DFT results

crystal	case	functional	remark	result
AlN(0001), with three F for every four top Al atoms	surface Al atom (bonded to 3 N, and to C of the adsorbate; 1.9 Å below the adsorbate-free surface's top heavy atom) beside intact adsorbed SiMe3(NMe2), coverage 1.00 per nm²	PBEsol ΔSCF on r2SCAN+rVV10 geometries	its lab check passed, but had no case like this; the slab has an unscreened polarization field; the slab's own field lowers the top's lines by roughly 0.55 eV against the substrate's; a bond of the surface opens	Al 2p3/2 binding energy shift relative to the substrate peak 0.28 eV
clean amorphous Al$_2$O$_3$ surface	surface Al atom (bonded to 4 O; 2.4 Å below the adsorbate-free surface's top heavy atom) beside reacted InMe3 (split into C2H6In (on O) and CH3 (on Al)), adsorption density 0.90 nm⁻²	r2SCAN ΔSCF on r2SCAN+rVV10 geometries	its lab check passed, but had no case like this; one small patch, and a learned potential made the glass; other products may be lower	Al 2p3/2 binding energy shift relative to the substrate peak 0.32 eV; initial-state contribution to the Al 2p3/2 core-level shift relative to the substrate peak 0.28 eV; final-state relaxation term in BE(Al 2p3/2) − BE(substrate Al 2p3/2) 0.04 eV